BLYP gives the (100) surface plane of tetragonal Ti-Co compound Ti$_{2}$Co (I4/mmm, #139) (11.8 Å thick) a net magnetization of 0.15 μ_B/atom.

rVV10 gives monoclinic CrPS$_{4}$ (C2/m, #12) a net magnetization of 0.50 μ_B/atom.

GGA-PBEsol predicts that the (100) surface plane of orthorhombic gadolinium telluride (Gd$_{2}$Te$_{3}$) (Pnma, #62) (11.9 Å thick) has a net magnetization of 2.80 μ_B/atom.

r²SCAN gives tetragonal K$_{2}$MnCl$_{4}$Br$_{2}$ (I4/mmm, #139) a net magnetization of 0.33 μ_B/atom.

HSE gives tetragonal Fe-Pt-Pd-Ni compound FePtPdNi (I-4m2, #119) a net magnetization of 1.35 μ_B/atom.

GGA-PBEsol gives the (010) surface plane of orthorhombic Co-Pd-Ni compound Co$_{2}$Pd$_{2}$Ni$_{3}$ (Imm2, #44) (8.8 Å thick) a net magnetization of 0.95 μ_B/atom.

r²SCAN predicts that the (110) surface plane of tetragonal V-Ni-Al compound VNi$_{2}$Al (P4/mmm, #123) (3.7 Å thick) has a net magnetization of 0.40 μ_B/atom.

r²SCAN predicts that the (010) surface plane of orthorhombic Fe-Co-Ni compound Fe$_{2}$CoNi$_{3}$ (Cmmm, #65) (10.4 Å thick) has a net magnetization of 1.62 μ_B/atom.

HSE predicts that the (100) surface plane of tetragonal strontium copper manganese germanide (SrCuMnGe$_{2}$) (I-4m2, #119) (8.4 Å thick) has a net magnetization of 0.80 μ_B/atom.

r²SCAN predicts that the (11-20) surface plane of trigonal strontium rhodium oxide (SrRh$_{2}$O$_{6}$) (P-31m, #162) (7.8 Å thick) has a net magnetization of 0.15 μ_B/atom.

r²SCAN gives the (001) surface plane of orthorhombic V-Cr-Pt compound VCr$_{2}$Pt$_{8}$ (Immm, #71) (17.3 Å thick) a net magnetization of 0.59 μ_B/atom.

WC gives the (10-10) surface plane of hexagonal rubidium nickel bromide (RbNiBr$_{3}$) (P6$_{3}$/mmc, #194) (12.5 Å thick) (remark: not the ground state) a net magnetization of 0.40 μ_B/atom.

vdW-DF2 gives tetragonal Fe-Pt compound Fe$_{8}$Pt (I4/mmm, #139) a net magnetization of 2.08 μ_B/atom.

GGA-PBEsol predicts that tetragonal yttrium manganese nickel silicide (Y$_{2}$Mn$_{3}$NiSi$_{4}$) (P-4m2, #115) has a net magnetization of 0.33 μ_B/atom.

BEEF-vdW predicts that cubic Mn-Au-Zn compound MnAu$_{2}$Zn (Fm-3m, #225) has a net magnetization of 0.98 μ_B/atom. As measured, MnAu2Zn (B2, Pm-3m) has a saturation moment per atom of 1.15 μB.

r²SCAN gives the (10-10) surface of La2RuCo3 (P63/mmc) (4.4 Å film) a net magnetization of 0.93 μ_B/atom.

vdW-DF2 gives the (110) surface plane of triclinic barium vanadium tin fluoride (BaVSn$_{2}$F$_{8}$) (P-1, #2) (10.4 Å thick) (remark: doubtful: the k-mesh, or the interpolation on it, may be too coarse) a net magnetization of 0.21 μ_B/atom.

GGA-PBEsol gives VH4O2I2 (C2/m) a net magnetization of 0.33 μ_B/atom.

HISS predicts that the (100) surface plane of tetragonal barium uranium copper oxide (Ba$_{2}$UCuO$_{6}$) (I4/m, #87) (8.5 Å thick) has a net magnetization of 0.07 μ_B/atom.

HSE12s predicts that the (100) surface plane of tetragonal Co-Ni-Cu compound Co$_{2}$NiCu (I-4m2, #119) (3.5 Å thick) has a net magnetization of 1.30 μ_B/atom.

BEEF-vdW gives the (11-20) surface plane of rhombohedral Ir-Co compound Ir$_{3}$Co (R-3m, #166) (6.7 Å thick) a net magnetization of 0.53 μ_B/atom.

r²SCAN predicts that the (100) surface plane of tetragonal Fe-Pd-Ni compound FePd$_{2}$Ni$_{5}$ (I4/mmm, #139) (9.1 Å thick) has a net magnetization of 0.97 μ_B/atom.

GGA-PBEsol predicts that the (001) surface plane of monoclinic Co-Pt-Ni compound Co$_{3}$Pt$_{4}$Ni$_{2}$ (C2/m, #12) (15.0 Å thick) has a net magnetization of 0.96 μ_B/atom.

r²SCAN gives a (110)-cut slab of Zr-Ta-Fe compound Zr$_{2}$TaFe (slab thickness of about 9 Å) (remark: doubtful) a net magnetization of 0.16 μ_B/atom.